Q: What does rVV10 give for HfW3S6Te2 [P3m1]?
A: The B$_0$ is 52 GPa.

Q: What does r2SCAN meta-GGA give for NaTlCdSe2 [C2/m]?
A: The B$_0$ is 25 GPa.

Q: What does DFT-LDA give for In2Ga2P3Bi [Cmm2]?
A: The B$_0$ is 67 GPa.

Task: estimate the DFT (PBEsol) result for Cs3WO3F3 [R3].
Answer: B$_0$ 31 GPa

Task: estimate the MACE-MPA-0 (machine-learned potential) result for ScZr2N2 [Immm].
Answer: B$_0$ 141 GPa

Task: estimate the rVV10 result for Ti2PtS2Se4 [P3m1].
Answer: B$_0$ 42 GPa

Task: estimate the DFT (PBEsol) result for FeRu2Al [R-3m].
Answer: B$_0$ 240 GPa

Task: estimate the PET-OMAD-S (machine-learned potential) result for chalcopyrite CuBS$_2$.
Answer: B$_0$ 122 GPa

Task: estimate the r2SCAN meta-GGA result for ordered Sr$_{0.25}$Ca$_{0.75}$Hg$_2$ [Cm] (remark: doubtful).
Answer: B$_0$ 44 GPa

Task: estimate the HSE06 hybrid DFT result for ordered BeCd$_{0.5}$Zn$_{0.5}$SeS [C2].
Answer: B$_0$ 73 GPa

Q: What does rigid-ion Morse (force field) give for Ba3GeO5 [P-43m]?
A: The B$_0$ is 57 GPa.

Task: estimate the DFT (PBEsol) result for RbPN$_2$ [Fd$\bar{3}$m].
Answer: B$_0$ 175 GPa

Q: What does HISS give for CuSrGe$_3$ [I4mm]?
A: The B$_0$ is 69 GPa.

Task: estimate the DFT (PBEsol) result for NbTa$_2$Na$_3$O$_9$ [Cmmm].
Answer: B$_0$ 202 GPa

Q: What does PET-OMat-S (machine-learned potential) give for Mg2CdZn2O5 [Imm2]?
A: The B$_0$ is 114 GPa.

Q: What does MACE-MPA-0 (machine-learned potential) give for BaMgCu2Si2 [P-3m1]?
A: The B$_0$ is 62 GPa.

Q: What does MACE-MPA-0 (machine-learned potential) give for ZrV3Ru4 [P4/mmm]?
A: The B$_0$ is 166 GPa.

Task: estimate the DFT (PBEsol) result for PtMn$_2$Mo [P4/mmm].
Answer: B$_0$ 265 GPa

Q: What does DFT (PBEsol) give for Co3NiGeSi3 [R3]?
A: The B$_0$ is 218 GPa.

Q: What does rev-vdW-DF2 give for PbSnBa$_2$O$_6$ [Fm$\bar{3}$m]?
A: The B$_0$ is 124 GPa.

Q: What does MACE-MPA-0 (machine-learned potential) give for GaNi$_2$Si [P6$_3$/mmc]?
A: The B$_0$ is 152 GPa.

Q: What does DFT (PBEsol) give for AuCs$_2$Cl [R$\bar{3}$m]?
A: The B$_0$ is 12 GPa.

Task: estimate the DFT (PBEsol) result for ScNbW4 [F-43m].
Answer: B$_0$ 229 GPa

Q: What does PET-OMat-S (machine-learned potential) give for AgLaZnCa [P4mm]?
A: The B$_0$ is 37 GPa.